Simulation summary

With HSE06 on r²SCAN+rVV10 geometries, we obtain for Sc-substituted polar orthorhombic ZrO2 with Sc on 6.25% of cation sites and 1.56% of the O sites vacant to compensate it ((111) film at -1% biaxial strain, one quasi-random Zr30Sc2O63 cell, uniform polarization reversal with the polar and spacer layers swapping roles) a computed band-gap energy (at the transition state) of 5.31 eV.